Simulation summary

Compound & Case & Theory & Remark & Result \\
\hline
CH$_3$CH* → CH$_2$CH* + H* on the Si-terminated tetragonal MoSi$_2$(112) surface & - & optB88-vdW//rev-vdW-DF2 & not checked against measurements & Δ$_r$E for separately adsorbed species -0.01 eV \\
reaction W(N(CH3)2)2* + H* → W(N(CH3)2)* + HN(CH3)2* on Si-terminated tetragonal WSi2(112) & - & rev-vdW-DF2 & this method puts whole depositions too far uphill & Δ$_r$E for separately adsorbed species 0.43 eV \\
the reaction HCOOH* → COOH* + H* on W(110) & - & RPBE//rev-vdW-DF2 & not checked against measurements & Δ$_r$E for separately adsorbed species -0.58 eV \\
NH$_3$* → NH$_2$* + H* on Ru(10$\bar{1}$5) precovered with 8.9 O/nm² & 1.35 nm² surface supercell & rev-vdW-DF2 & not checked against measurements; the layer rearranges into a higher form than its reference, and a lower one may exist; the search may have missed a lower arrangement of the layer & Δ$_r$E for separately adsorbed species 0.65 eV \\
otherwise clean silicon (001)-(2×1) surface whose top atomic layer is germanium & reaction BH* → B* + H* (decomposition of an adsorbed fragment; the group's H moves to a surface Ge atom that is three or more bonds from its site) bridging neighbouring atoms of two dimers in one row (Ge and Ge), surface cell area 2.36 nm² & HSE06-D3(BJ)//r²SCAN+rVV10 & not checked against measurements; the reference surface relaxed to a lower form; the surface rearranged as it relaxed & E$_{rxn}$ to the product, at the best site located 0.89 eV \\
amorphous Si$_3$N$_4$ with 4.3 NH$_2$ and 4.3 NH per 100 Å² of surface & reaction N-H* + HfCp2Me2 → N-Hf(C5H5)2Me* + CH4 (HfCp2Me2 = bis(cyclopentadienyl)dimethylhafnium) at a full inhibitor layer of acetic acid (bound by AcOH + NH2* → C2H3O2* + NH3; 4.3 per nm²), 1.16 nm² surface unit cell & optB88-vdW//r²SCAN+rVV10 & not checked against measurements; its edge-sharing tetrahedra may be unusually reactive; one patch of a glass that a learned potential made; the slab has a lower form & final-state energy with products adsorbed, relative to reactants at infinite separation 0.58 eV; reaction energy including product desorption, relative to the separated reactants -0.60 eV \\
OH-terminated amorphous HfO$_2$ (6.7 OH nm⁻²) & reaction O-H* + Ru(cymene)(chd) → O-Ru(cymene)(chd·H)* (Ru(cymene)(chd) = (1,3-cyclohexadiene)(p-cymene)ruthenium), 1.19 nm² surface unit cell & optB88-vdW//r²SCAN+rVV10 & not checked against measurements; one patch of a glass that a learned potential made & final-state energy with products adsorbed, relative to reactants at infinite separation -1.23 eV \\
the reaction AlHCl2* → AlHCl* + Cl* on Al/Sc-terminated Al3Sc(111) & - & optB88-vdW//rev-vdW-DF2 & this method puts whole depositions too far uphill & Δ$_r$E for separately adsorbed species -0.28 eV \\